Simulation summary

Calculations on a near-interface Si dangling bond with three O back-bonds at SiO<sub>2</sub>/Si(111) (in the amorphous SiO<sub>2</sub>, 4.8 Å away from interface 2) with HISS (remark: one site in one model; one charge is only metastable; the same calculation in HSE06 missed its lab check) yield a transition level above valence band of Si (0/-1) of 2.35 eV.